{"compound": "wet-etch step in which HCl in water breaks the Ga-P bond of the GaP cluster model GaCl2(H2O)-PH2", "system": "1 M pre-complexed etchant, +3 explicit H2O, new metal-ligand bond forms first", "method": "PBE0-D3(BJ)/SMD//B3LYP-D4", "remark": "this method missed its lab check; the metal has fewer neighbors than in many solids, so may react far more easily than its film; the metal may hold too few waters; ωB97M-V's barriers on metals are below measured ones", "Gibbs energy barrier at 25 °C (largest rise from the reactants or any minimum reached first) [kJ/mol]": 22.8, "log10 of the Eyring rate per bond in s⁻¹ (25 °C, 1 mol/L of preassociated etchant)": 8.8}
{"compound": "splitting of the silicon model compound SiH2(SiH3)-SiH3 at the Si-Si bond by the NH2O⁻ anion in water", "system": "3 additional explicit H₂O, etchant at 1 mol L⁻¹, associative reaction path", "method": "LC-ωPBE-D3(BJ)/SMD//B3LYP-D4", "remark": "this method missed its lab check", "Gibbs energy barrier at 25 °C (largest rise from the reactants or any minimum reached first) [kJ/mol]": 81.1, "log10 of the Eyring rate per bond in s⁻¹ (25 °C, 1 mol/L of etchant)": -1.4}
{"compound": "cleavage of the Si–Ge bond by aqueous OH⁻ in the Si(GeH3)3-GeH3 cluster model of SiGe", "system": "3 additional explicit H₂O, etchant at 1 mol L⁻¹, associative reaction path", "method": "LC-ωPBE-D3(BJ)/SMD//B3LYP-D4", "remark": "this method missed its lab check; ωB97M-V's barriers for Ge and SiGe are far above those from measured etch rates", "Gibbs energy barrier at 25 °C (largest rise from the reactants or any minimum reached first) [kJ/mol]": 74.1, "log10 of the Eyring rate per bond in s⁻¹ (25 °C, 1 mol/L of etchant)": -0.2}
{"compound": "aqueous cleavage of the Si-O bond of Si(CH3)3-OSi(OH)3 (a cluster model of a silylated oxide or low-k film) by two HF", "system": "with 3 extra waters treated explicitly, 1 mol L⁻¹ preassembled etchant, direct pathway involving no adduct", "method": "PBE0-D3(BJ)/SMD//B3LYP-D4", "remark": "this method missed its lab check", "Gibbs energy barrier at 25 °C (largest rise from the reactants or any minimum reached first) [kJ/mol]": 96.7, "log10 of the Eyring rate per bond in s⁻¹ (25 °C, 1 mol/L of preassociated etchant)": -4.2}
{"compound": "the aqueous cleavage of the Si-N bond of Si(OH)3-NH2 (a cluster model of silicon nitride) by F⁻", "system": "1 further explicit water, etchant at 1 mol/L, associative path", "method": "r2SCAN-D4/SMD//B3LYP-D4", "remark": "this method missed its lab check; with so few waters the separated reactants lie too high, so the etchant seems too reactive; ωB97M-V's Si-N barriers are far below those from measured etch rates", "Gibbs energy barrier at 25 °C (largest rise from the reactants or any minimum reached first) [kJ/mol]": 23.9, "log10 of the Eyring rate per bond in s⁻¹ (25 °C, 1 mol/L of etchant)": 8.6}
{"compound": "wet-etch step in which H3PO4 in water breaks the Ga-P bond of the GaP cluster model GaCl2(H2O)-PH2", "system": "3 extra explicit H2O, [etchant] = 1 M, incoming ligand coordinates to the metal first", "method": "LC-ωPBE-D3(BJ)/SMD//B3LYP-D4", "remark": "this method missed its lab check; the metal has fewer neighbors than in many solids, so may react far more easily than its film; the metal may hold too few waters; ωB97M-V's barriers on metals are below measured ones", "Gibbs energy barrier at 25 °C (largest rise from the reactants or any minimum reached first) [kJ/mol]": 42.5, "log10 of the Eyring rate per bond in s⁻¹ (25 °C, 1 mol/L of etchant)": 5.3}
{"compound": "the aqueous cleavage of the Si-O bond of Si(OH)2-O in the ring Si(OH)2O(Si(OH)2O)3 (a cluster model of SiO2) by HF2⁻", "system": "3 further explicit waters, etchant at 1 mol/L, associative path", "method": "LC-ωPBE-D3(BJ)/SMD//B3LYP-D4", "remark": "this method missed its lab check", "Gibbs energy barrier at 25 °C (largest rise from the reactants or any minimum reached first) [kJ/mol]": 52.2, "log10 of the Eyring rate per bond in s⁻¹ (25 °C, 1 mol/L of etchant)": 3.6}
{"compound": "hydrolysis of the Si–Ge bond in the SiGe cluster model Si(GeH3)(OH)2-GeH3 by H2O in aqueous solution", "system": "competing direct path, no adduct formed, not the lowest path found, 3 extra explicit waters, pure water", "method": "ωB97M-V/SMD//B3LYP-D4", "remark": "this method missed its lab check; ωB97M-V's barriers for Ge and SiGe are far above those from measured etch rates", "Gibbs energy barrier at 25 °C (largest rise from the reactants or any minimum reached first) [kJ/mol]": 82.7}
{"compound": "Si–O bond-breaking reaction of the OH⁻ anion with the aluminum silicate cluster Si(OH)3-OAl(OH)2(H2O) in water", "system": "with 3 extra explicit water molecules and 1 M etchant, via an associative route other than the lowest route identified", "method": "PBE0-D3(BJ)/SMD//B3LYP-D4", "remark": "this method missed its lab check; the metal has fewer neighbors than in many solids, so may react far more easily than its film; the metal may hold too few waters; forms with a further bridge, which can be much lower, were left out", "Gibbs energy barrier at 25 °C (largest rise from the reactants or any minimum reached first) [kJ/mol]": 113.2}
{"compound": "H3PO4-promoted aqueous-phase hydrolysis of the Si-O linkage in the Si(OSiH3)F2-OSiH3 cluster representing SiO2", "system": "with 3 extra explicit water molecules and 1 M etchant, via an associative route other than the lowest route identified", "method": "PBE0-D3(BJ)/SMD//B3LYP-D4", "remark": "this method missed its lab check", "Gibbs energy barrier at 25 °C (largest rise from the reactants or any minimum reached first) [kJ/mol]": 66.3}
{"compound": "the aqueous cleavage of the Si-O bond of Si(OH)2F-OSiH3 (a cluster model of SiO2) by HF with HCl", "system": "3 further explicit waters, etchant at 1 mol/L, its parts already together, associative path", "method": "ωB97M-V/SMD//B3LYP-D4", "remark": "this method missed its lab check", "Gibbs energy barrier at 25 °C (largest rise from the reactants or any minimum reached first) [kJ/mol]": 44.6, "log10 of the Eyring rate per bond in s⁻¹ (25 °C, 1 mol/L of preassociated etchant)": 5.0}
{"compound": "the aqueous cleavage of the Si-Si bond of SiH(OSiH3)(SiH3)-SiH3 (a cluster model of silicon's native oxide) by HF", "system": "3 further explicit waters, etchant at 1 mol/L, associative path", "method": "LC-ωPBE-D3(BJ)/SMD//B3LYP-D4", "remark": "this method missed its lab check", "Gibbs energy barrier at 25 °C (largest rise from the reactants or any minimum reached first) [kJ/mol]": 100.1, "log10 of the Eyring rate per bond in s⁻¹ (25 °C, 1 mol/L of etchant)": -4.7}
{"compound": "Si-N bond-breaking reaction in wet etching of silicon nitride by aqueous H3PO4 plus H3O⁺ (cluster model Si(NH2)3-N(SiH3)2)", "system": "3 additional explicit water molecules, 1 M preassociated etchant, associative pathway", "method": "LC-ωPBE-D3(BJ)/SMD//B3LYP-D4", "remark": "this method missed its lab check; probably overstates the barrier, as another protonated group would leave first; ωB97M-V's Si-N barriers are far below those from measured etch rates", "Gibbs energy barrier at 25 °C (largest rise from the reactants or any minimum reached first) [kJ/mol]": 52.6, "log10 of the Eyring rate per bond in s⁻¹ (25 °C, 1 mol/L of preassociated etchant)": 3.6}
{"compound": "GeH2(OH)-TeGeH3 + Br2 reaction in water (Ge–Te bond oxidation, cluster model of GeTe)", "system": "with 3 more explicit water molecules and 1 mol dm⁻³ etchant, oxidation in more than one step, not the most favourable route found", "method": "LC-ωPBE-D3(BJ)/SMD//B3LYP-D4", "remark": "this method missed its lab check; rough, as a constrained structure stands in for a saddle", "Gibbs energy barrier at 25 °C (largest rise from the reactants or any minimum reached first) [kJ/mol]": 43.8}
{"compound": "aqueous cleavage of the Sc-N bond of Sc(OH)2(H2O)-NHSc(OH)2(H2O) (a cluster model of ScN) by H2O2 (keeping its O-O bond)", "system": "alternative path (not the lowest found) with the incoming ligand adding to the metal first, 3 extra explicit waters, 1 M etchant", "method": "LC-ωPBE-D3(BJ)/SMD//B3LYP-D4", "remark": "this method missed its lab check; the metal has fewer neighbors than in many solids, so may react far more easily than its film; the metal may hold too few waters; ωB97M-V's barriers on metals are below measured ones; forms with a further bridge, which can be much lower, were left out", "Gibbs energy barrier at 25 °C (largest rise from the reactants or any minimum reached first) [kJ/mol]": 60.5}
{"compound": "aqueous silicon–hydrogen bond oxidation in the Si(GeH3)(SiH3)(OH)–H cluster model of SiGe with H2O2 as the oxidant", "system": "with 3 extra water molecules treated explicitly, 1 mol L⁻¹ etchant, oxidation via a multistep mechanism", "method": "PBE0-D3(BJ)/SMD//B3LYP-D4", "remark": "this method missed its lab check", "Gibbs energy barrier at 25 °C (largest rise from the reactants or any minimum reached first) [kJ/mol]": 107.0, "log10 of the Eyring rate per bond in s⁻¹ (25 °C, 1 mol/L of etchant)": -5.9}
{"compound": "hydrolytic scission of the Si–Si bond of the silicon model cluster Si(SiH3)F2-SiH3 in water with assistance from ethylenediamine (EDA)", "system": "3 additional explicit H₂O, etchant at 1 mol L⁻¹, associative reaction path", "method": "ωB97M-V/C-PCM//B3LYP-D4", "remark": "this method missed its lab check", "Gibbs energy barrier at 25 °C (largest rise from the reactants or any minimum reached first) [kJ/mol]": 41.7, "log10 of the Eyring rate per bond in s⁻¹ (25 °C, 1 mol/L of etchant)": 5.5}
{"compound": "breaking of the Ge-Si bond in a cluster model of SiGe, GeH(SiH3)F-SiH3, on reaction with F⁻ in the aqueous phase", "system": "3 additional explicit H₂O, etchant at 1 mol L⁻¹, associative reaction path", "method": "ωB97M-V/C-PCM//B3LYP-D4", "remark": "this method missed its lab check; ωB97M-V's barriers for Ge and SiGe are far above those from measured etch rates", "Gibbs energy barrier at 25 °C (largest rise from the reactants or any minimum reached first) [kJ/mol]": 136.2, "log10 of the Eyring rate per bond in s⁻¹ (25 °C, 1 mol/L of etchant)": -11.1}
{"compound": "breaking of the Sn-O bond in a cluster model of SnO2, Sn(OH)3-OSn(OH)3, on reaction with Cl⁻ in the aqueous phase", "system": "3 extra explicit H2O, [etchant] = 1 M, incoming ligand coordinates to the metal first", "method": "ωB97M-V/SMD//B3LYP-D4", "remark": "this method missed its lab check; the metal has fewer neighbors than in many solids, so may react far more easily than its film; the metal may hold too few waters; ωB97M-V's barriers on metals are below measured ones; forms with a further bridge, which can be much lower, were left out", "Gibbs energy barrier at 25 °C (largest rise from the reactants or any minimum reached first) [kJ/mol]": 46.2, "log10 of the Eyring rate per bond in s⁻¹ (25 °C, 1 mol/L of etchant)": 4.7}
{"compound": "aqueous reaction in which water splits the P-O bond of PO(OH)2-OPO(OH)2 (a molecular model of phosphosilicate glass)", "system": "3 further explicit waters, in pure water, an alternative to the lowest path found, dissociative path", "method": "LC-ωPBE-D3(BJ)/SMD//B3LYP-D4", "remark": "this method missed its lab check; rough, as a constrained structure stands in for a saddle", "Gibbs energy barrier at 25 °C (largest rise from the reactants or any minimum reached first) [kJ/mol]": 137.1}
{"compound": "breaking of the Ge-Si bond in a cluster model of SiGe, Ge(SiH3)(OH)2-SiH3, on reaction with F⁻ in the aqueous phase", "system": "4 additional explicit H₂O, etchant at 1 mol L⁻¹, associative reaction path", "method": "r2SCAN-D4/SMD//B3LYP-D4", "remark": "this method missed its lab check; ωB97M-V's barriers for Ge and SiGe are far above those from measured etch rates", "Gibbs energy barrier at 25 °C (largest rise from the reactants or any minimum reached first) [kJ/mol]": 115.7, "log10 of the Eyring rate per bond in s⁻¹ (25 °C, 1 mol/L of etchant)": -7.5}
{"compound": "the aqueous cleavage of the Si-O bond of Si(NHSiH3)(OSiH3)(OH)-OSiH3 (a cluster model of silicon oxynitride) by water (helped by H3PO4)", "system": "3 further explicit waters, etchant at 1 mol/L, associative path", "method": "ωB97M-V/C-PCM//B3LYP-D4", "remark": "this method missed its lab check", "Gibbs energy barrier at 25 °C (largest rise from the reactants or any minimum reached first) [kJ/mol]": 96.9, "log10 of the Eyring rate per bond in s⁻¹ (25 °C, 1 mol/L of etchant)": -4.2}
{"compound": "aqueous-phase Si–N bond cleavage by H2O in the silicon nitride model cluster Si(OH)3-NH2", "system": "1 further explicit water, in pure water, associative path", "method": "LC-ωPBE-D3(BJ)/SMD//B3LYP-D4", "remark": "this method missed its lab check; ωB97M-V's Si-N barriers are far below those from measured etch rates", "Gibbs energy barrier at 25 °C (largest rise from the reactants or any minimum reached first) [kJ/mol]": 64.4, "log10 of the Eyring rate per bond in s⁻¹ (25 °C, in pure water)": 1.5}
{"compound": "cleavage of the Al–N bond by aqueous HF2⁻ in the Al(OH)2(H2O)-NHAl(OH)2(H2O) cluster model of AlN", "system": "3 extra explicit H2O, [etchant] = 1 M, incoming ligand coordinates to the metal first", "method": "PBE0-D3(BJ)/SMD//B3LYP-D4", "remark": "this method missed its lab check; the metal has fewer neighbors than in many solids, so may react far more easily than its film; the metal may hold too few waters; ωB97M-V's barriers on metals are below measured ones; forms with a further bridge, which can be much lower, were left out", "Gibbs energy barrier at 25 °C (largest rise from the reactants or any minimum reached first) [kJ/mol]": 43.8, "log10 of the Eyring rate per bond in s⁻¹ (25 °C, 1 mol/L of etchant)": 5.1}